DFT results

We ran r2SCAN+rVV10 with HSE06 band edges on the point defect V_S in orthorhombic PdS2 (growth conditions most conducive to defect formation) (remark: further charges may be stable) and found that its formation energy with Fermi level in mid gap is 2.67 eV.
When the point defect N_Se in trigonal Se (P3121, no. 152) (growth conditions most conducive to defect formation) is calculated with r2SCAN+rVV10 with HSE06 band edges, the formation energy with Fermi level in mid gap is 3.37 eV.